Q: What does CCSD(T)//ωB97X-D3(BJ) give for the gas-phase ion-pair formation e⁻ + PH2(OMe) → PH(OMe)⁺ + H⁻ + e⁻ (remark: not checked against measurements)?
A: The thermochemical threshold energy at 0 K is 10.41 eV.

Task: estimate the harmonic transition-state theory on rev-vdW-DF2 result for Si$_{3}$H$_{8}$* → SiH$_{3}$SiHSiH$_{3}$* + H* on O-precovered, Si-terminated tetragonal MoSi$_{2}$(112) (12.1 O/nm²) (slab area 1.24 × 10⁻¹⁴ cm² per cell) (remark: this method missed its lab check on clean surfaces' barriers; the surface itself rearranges; the layer has a lower arrangement that the search missed; may include a further rebuilding of the surface).
Answer: log10 of the forward rate constant in s⁻¹ (200 °C) 0.0, log10 of the forward rate constant in s⁻¹ (300 °C) 2.2, log10 of the forward rate constant in s⁻¹ (400 °C) 3.8 and log10 of the backward rate constant in s⁻¹ (300 °C, per site at unit coverages) 0.6